Simulation summary

crystal, space group, functional, result
Bi1 O4 P1, I4_1/amd, r2SCAN+rVV10, dn_avg/dP -0.29 10⁻³ per GPa; stress-optical constant C_max 73.6 per TPa; maximum acousto-optic figure of merit M2 for longitudinal waves 1.47 10⁻¹⁵ s³/kg; maximum Brillouin figure of merit n⁷p²/(ρv) 60.8 10⁻⁹ m² s/kg
Li2 Tm2 Zn15, R-3m, DFT (r2SCAN), elastic shear modulus 50 GPa; E-modulus 126 GPa
Al1 Nb1 Ta6, Pm-3, DFT (r2SCAN), vF 2.90 10⁵ m/s
Br1 F1 Rb1, I4/mmm, DFT (r2SCAN), calculated min. direct gap 2.68 eV
Br1 In3 Se3, P3m1, an optimally tuned hybrid (PBE-based), tuned fraction of short-range exact exchange 47.2 %; mean-square spread of the Wannier orbital chosen for optimal tuning 1.70 Å²
Al2 Ga3 O12 Sc3, Ia-3d, DFT (r2SCAN), atomic volume 10.3 Å³/atom
Cl6 Cs1 P1, C2/c, r2SCAN+rVV10, total magnetic moment per atom 0.00 μB per atom
K2PdH4F8, P-1, hybrid DFT (HSE06), calculated min. direct gap 4.15 eV